Within BLYP, Ga3AlBAs5 [Imm2] is found to have a calculated direct gap Eg,dir of 0.573 eV.
Within HSEsol, CmNi2 [Fd-3m] is found to have a calculated bandgap of 0.00 eV.